Ag3HgVO4 in P1 was studied in r²SCAN, where its theoretical density equals 7.67 g cm⁻³, its signed distance to the hull of all other phases (positive above) equals -42 meV per atom and its cohesive energy (E_coh) equals 3.97 eV per atom.